Simulation summary

* freestanding ZnO thin film with (10-10) orientation and 6 cation layers derived from the wurtzite structure (P63mc), 2×1 cell, bare, doped with 1 Be for Zn per 34 Å² cell, dopants in the middle layers: LDA on r2SCAN+rVV10 geometries (remark: not checked against measurements) solution energy (taking up wurtzite BeO and giving off wurtzite ZnO) 0.567 eV per Be, magnitude of the doping-induced change in the vacuum-level step 0.06 eV